Computed values

crystal	space group	case	functional	minimum Pb–Pb separation [Å]
triclinic O8PbSiSn5	#1	near configuration	HSE06	3.613
triclinic Al7CaCu4Pb	#1	far configuration	r²SCAN	4.335